DFT results

* DySeF (Pnma): HSE06+D3 (remark: 4f levels left out) computed VBM–CBM gap 3.81 eV
* Ta4Cr3 (P6/mmm): r2SCAN average volume per atom 15.4 A^3/atom
* Mg2MnNb2O8 (C2/c): HSE06 largest atomic magnetic moment 4.23 μB, μ0M 0.00 T, energy change from FM to the most stable non-FM ordering -6 meV per magnetic atom
* Bi3Ga5O12 (Ia-3d), C at an interstitial site (C_i): r2SCAN, against HSE06's band edges donor energy level below the bottom of the conduction band 1.78 eV, acceptor charge transition level referenced to the VBM 2.63 eV, depth of the deepest CTL from the closest band edge 1.97 eV